Simulation summary

Sn2Zn4SeS3Cl8 [P2/c, monoclinic] by DFT (r2SCAN) => formation energy -1.05 eV/atom
Ge2SeS [P21/m], carriers: electrons by HSE06 with spin-orbit coupling where it matters, over all directions => electron effective mass 0.37 m_e
GaInTeO6 [P42nm, tetragonal], (100) surface plane by DFT (r2SCAN) => surface energy 1.24 J/m2
SnAl2HgSb4 [I-4, tetragonal], temperature: 300 by Boltzmann equation in PET-MAD, on a structure that the potential relaxed and DFT didn't => share of the lattice thermal conductivity that is tunnelling between modes at 300 K by the Boltzmann equation in a learned potential 1.17 %, share of the heat-carrying phonons' scattering that is by four-phonon collisions at 300 K by the Boltzmann equation in a learned potential 20.0 %, free path beyond which half of the heat is carried at 300 K by the Boltzmann equation in a learned potential 154.4 nm, lattice thermal conductivity along a at 300 K by the Boltzmann equation in a learned potential 4.21 W/(m K), lattice thermal conductivity along b at 300 K by the Boltzmann equation in a learned potential 4.21 W/(m K), lattice thermal conductivity along c at 300 K by the Boltzmann equation in a learned potential 3.60 W/(m K)